{"formula": "CsK3NiO4", "sg": "Cm", "xc": "LDA", "remark": "doubtful: it includes the strain energy of another functional's geometry", "energy of mixing from Cs4NiO4 and K4NiO4 in the C2/m structure [meV/atom]": 11.21}
{"formula": "Cs2K2NiO4", "sg": "Cm, #8", "xc": "optPBE-vdW", "remark": "doubtful: it includes the strain energy of another functional's geometry", "energy of mixing from Cs4NiO4 and K4NiO4 in the C2/m structure [meV/atom]": 30.57}